Computed values

Sc<sub>2</sub>GeTe<sub>4</sub> (R-3m, no. 166) by r2SCAN -> D<sub>calc</sub> 5.31 g/cm³, formation energy ΔE<sub>cp</sub> relative to the most competing phases 79 meV per atom, atomisation energy per atom 3.97 eV atom⁻¹
CrP<sub>4</sub> (chromium tetraphosphide) (C2/c, no. 15), NM calculation by r2SCAN -> D<sub>calc</sub> 3.93 g/cm³, atomisation energy per atom 3.69 eV atom⁻¹